First-principles data

1. TaCrIr6 (P4/mmm): revTPSS total magnetic moment per atom 0.18 μB/atom
2. Tl2PbBr4 (C2/m): r²SCAN atomic volume 36.4 A^3/atom
3. C6H9FO4 (P2_12_12_1), at 4 GPa: r²SCAN+D3(BJ) calculated Eg 4.58 eV
4. Pt4Ag3Sn (I4/mmm), -1.2% biaxial strain in the (110) plane: r²SCAN total energy per atom referenced to zero strain 3.493 meV atom⁻¹, half-trace of the in-plane stress tensor (compression negative) -2.823 GPa
5. Mo2Co3Pt2Ni (I-4m2): PBEsol+DMFT largest screened d-shell local moment in the paramagnetic phase 0.386 μB, largest instantaneous d-electron local moment 1.789 μB, quasiparticle mass enhancement 1/Z 1.410
6. Pb3GeO5 (P-43m): AK13 electron effective mass 0.29 m_e
7. SnWMoS6 (P3m1): PBEsol+SOC density of states N(E) averaged over approximately EF ± 0.2 eV 0.273 states/eV per atom
8. Ne (Fm-3m): LDA electron effective mass 0.73 m_e; vs experiment: Ne (solid, Fm-3m): electron mass 0.5 m_e (from Wannier series of methyl iodide impurity, impurity absorption spectra)
9. CsBaP (F-43m): PET-OMAD-S (machine-learned potential) heat of formation -0.56 eV atom⁻¹
10. MoAs2 (C2/m): LDA density of states N(E) averaged over approximately EF ± 0.2 eV 0.372 states/eV per atom
11. Li2ZnSiSe2Te2 (C2): HSE06 atomic volume 25.4 A^3/atom
12. Cs4Ag2PAs (Amm2), +1.6% biaxial strain in the (100) plane, other dimensions held: PBEsol orientationally averaged effective hole mass (harmonic average) 1.026 m_e, total energy per atom referenced to zero strain 2.236 meV atom⁻¹, half-trace of the in-plane stress tensor (compression negative) 0.678 GPa
13. V2Se3 (C2/m), +1.6% uniaxial strain along [010], other dimensions held: r²SCAN+D3(BJ) calculated Eg 0.00 eV
14. Ti5V (Amm2): r²SCAN ρ_calc 4.839 g/cm^3, average distance from each atom to its closest neighbor 2.761 angstrom, unit cell dimension a 4.377 angstrom, b 3.191 angstrom, c-axis lattice parameter 14.26 angstrom, avg. NN distance at the V site (14 neighbors) 2.965 angstrom
15. Ba2CdSeO6 (Fm-3m): MACE-MPA-0 (machine-learned potential) atomic volume 14.3 A^3/atom
16. Au5Co (Cmmm), spins alternating (001) planes: PBEsol ρ_calc 17.98 g/cm^3, average distance from each atom to its closest neighbor 2.783 angstrom